Ba2PbSrO4 (P4/mmm) was studied in WC, where its ΔEf equals -2.24 eV per atom.
Within HSE06, cubic perovskite CaNbO3 (Pm-3m) is found to have a Poisson's ratio (Voigt–Reuss–Hill average) of 0.333, a polycrystalline longitudinal sound velocity of 7.931 km s⁻¹, a transverse acoustic velocity vT in polycrystalline form of 3.971 km s⁻¹ and a Debye temperature (elastic) of 569.3 K.
CsNaOsO4 (I-4) (-0.5% biaxial strain in the (100) plane) was studied in DSH, where its calculated smallest valence-to-conduction band gap at the same k-point equals 5.164 eV.
Within PBEsol, NbTiN (P4/nmm) is found to have a mean atomic volume of 12.5 A^3/atom.